Simulation summary

When Sn3Ge5Si4 in P3m1 is calculated with PET-MAD-S 1.6 (machine-learned potential), the G_VRH is 35.47 GPa, the E_Hill is 89.46 GPa, the elastic stiffness c11 is 110.9 GPa, the elastic stiffness c12 is 42.08 GPa, the elastic stiffness c13 is 29.63 GPa and the elastic stiffness c33 is 137.9 GPa.

We ran DFT-PBEsol on InGa2P3 in Imm2 (at 8 GPa) and found that its wavenumber of the lowest-lying optical phonon at the Brillouin zone centre (negative if imaginary) is 64.30 cm-1, its ⟨ε∞⟩ is 10.32 and its direction-averaged n(0) is 3.212.

When LaYAl2O6 in I-42m (-3% biaxial strain in the (001) plane) is calculated with SevenNet-0 (machine-learned potential), the atomic volume is 10.4 A^3/atom.

We ran DFT-PBEsol on Fe3CoB4 in Pm (-2% uniaxial strain along [001]) and found that its net spin moment is 0.39 μB per atom.

We ran rVV10 on a sheet of PbGeSe2Te (on the lattice of PbSnSe2Te) (remark: doubtful: the average over energy may be far from the value at the Fermi level itself, and can even change the other way) and found that its D(E) averaged from about 0.2 eV below to about 0.2 eV above EF is 0.686 states/eV per atom.

When InYN2 in R3m is calculated with DFT-PBEsol, the conduction-band effective mass is 0.14 m_0.

When a sheet of ZrSnS4 is calculated with DFT-r2SCAN, the ionisation energy is 6.94 eV.

When ordered Nb0.5Ta0.5O2 in Cm is calculated with DFT-r2SCAN, the D(E) averaged from about 0.2 eV below to about 0.2 eV above EF is 0.506 states/eV per atom.

We ran DFT-PBEsol on LiCaCuAl in F-43m and found that its density ρ is 3.212 g/cm3, its average nearest-neighbour interatomic distance is 2.848 Å, its lattice parameter along the a axis is 6.577 Å and its mean distance d_avg of the 8 nearest atoms from the Cu site is 2.848 Å.

We ran DFT-PBEsol on Mg2PH in P-6m2 (at 6 GPa) and found that its atomic volume is 17.4 A^3/atom.

When SnSSe in C2/m is calculated with PBE+D3(BJ), the G_VRH is 20.83 GPa and the E_Hill is 51.89 GPa.

We ran DFT-PBE on ordered Hf0.5Zr0.5N in P4/mmm (-1.5% uniaxial strain along [110]) and found that its D(E) averaged from about 0.2 eV below to about 0.2 eV above EF is 0.317 states/eV per atom, its average Fermi velocity is 9.828 10⁵ m/s, its E_strain is 4.688 meV atom⁻¹ and its longitudinal stress in uniaxial tension (+) or compression (−) is -8.351 GPa.

When GaAlSbBi in P3m1 (+1.5% biaxial strain in the (0001) plane, other dimensions held) is calculated with DFT-PBE, the wavenumber of the lowest-lying optical phonon at the Brillouin zone centre (negative if imaginary) is 34.51 cm-1.

When Pt in Fm-3m is calculated with DFT-PBEsol, the D(E) averaged from about 0.2 eV below to about 0.2 eV above EF is 1.821 states/eV per atom and the average Fermi velocity is 4.252 10⁵ m/s.

When TaNbN2 in Imm2 (-3% biaxial strain in the (100) plane) is calculated with PET-OMAD-S (machine-learned potential), the E_strain is 42.74 meV atom⁻¹ and the ⟨σ∥⟩ (tension positive) is -22.17 GPa.

When Zr3Ge3N8 in C2 is calculated with AM05, the conduction-band effective mass is 0.67 m_0.